Computed values

formula; space group; system; functional; remark; result
C3H5N3O8; Cmc21; 8 GPa; HSE06+D3(BJ); doubtful; effective mass of electrons 6.10 m_e
Sc3S4; Cmmm; -; PET-MAD-S 1.6 (machine-learned potential); without LO-TO splitting; highest Γ-point phonon frequency 352 cm^-1
Ti8CoZn3; P4/mmm; +3% shear strain between [110] and [001]; r²SCAN; -; "DOS near E_F (about ±0.4 eV) 0.755 states/eV per atom; spin polarization ratio near the Fermi energy 1.71 %; maximum local spin moment 1.213 Bohr magnetons; strain energy E_s 4.986 meV/atom; shearing stress (τ) 3.357 GPa"
CuSc4MnSe8; R3m; -; PET-OMat-S (machine-learned potential); -; ΔH_f -1.25 eV/atom
USSe; Pnma; +0.5% uniaxial strain along [100]; GGA-PBEsol; -; "cell parameter a 7.208 Å; length of lattice vector b 3.992 Å; unit-cell edge length c 8.526 Å; D_calc 9.450 g/cm³; mean nearest-neighbour distance 2.781 Å; shortest bond length from Se to its first coordination sphere 2.977 Å"
HfPd2O6; P-31m; -; MACE-MPA-0+D3(BJ) (machine-learned potential); -; "elastic modulus C44 109.9 GPa; Poisson's ratio from the Hill-averaged bulk and shear moduli 0.331; aggregate compressional wave velocity V_P 6.212 km/s; speed of sound (shear waves, polycrystal) 3.123 km/s; Debye temperature from elastic constants 463.6 K"
V5Ga4; I4/mmm; +0.75% biaxial strain in the (001) plane; r²SCAN; -; V/N 14.1 Å^3/atom
Rb2K2CdP2; R-3m; -; PET-OMat-S (machine-learned potential); -; minimum optical phonon frequency ω_min at the Γ point (imaginary modes negative) 44.86 cm^-1